formula; symmetry; theory; compression modulus [GPa]
P1 Pt3 Y1; I4mm, no. 107; DFT (r2SCAN); 184
Bi1 Pd7 Te2; I4/mmm, no. 139; DFT (r2SCAN); 122
Ca3 Mg2 O12 V3; I41/acd, no. 142; r2SCAN+U; 117
B5 Be6 Cs1 Na2 O15; C2, no. 5; DFT (r2SCAN); 109